DFT results

ordered Mg0.5Zn0.5Te [#115]; GLLB-SC; electron effective mass 0.16 electron masses
HfSSe [#12], isolated sheet, 2 layers thick; r2SCAN+rVV10; electron effective mass 0.51 electron masses
Sc2AlN3 [#36]; GGA-PBE; electron effective mass 0.50 electron masses
Cu2SO4 [Fddd], sheet, 1 layer; rVV10; electron effective mass 0.86 electron masses
SnPbZrTiO6 [#160]; GGA-PBEsol; electron effective mass 1.57 electron masses
SrPbHfTiO6 [#82]; GGA-PBE (remark: doubtful); electron effective mass 0.89 electron masses
HfZrSe4 [C2/m]; GGA-PBEsol (remark: doubtful); electron effective mass 0.42 electron masses
α-GeSe [Pnma], sheet, 3 layers; rev-vdW-DF2 (remark: doubtful); electron effective mass 2.17 electron masses
BiSbSeTe2 [#6], isolated sheet, 1L nanosheet; rev-vdW-DF2; electron effective mass 0.11 electron masses
PbSi5C6 [#8]; r2SCAN meta-GGA (remark: doubtful); electron effective mass 0.31 electron masses
SnGeSi6O16 [#71]; GGA-PBE; electron effective mass 0.38 electron masses
W2MoS3Se3 [Cm]; r2SCAN+D3(BJ) (remark: doubtful); electron effective mass 0.60 electron masses
3R-WS2 [R3m]; DFT-LDA (remark: doubtful); electron effective mass 0.53 electron masses
HfSnS4 [#74]; GGA-PBEsol; electron effective mass 0.26 electron masses
3R-molybdenum diselenide, isolated sheet, 2 layers thick; DFT-LDA; electron effective mass 0.67 electron masses
Na2ZnGeO4 [#20]; PBEsol+D3; electron effective mass 0.36 electron masses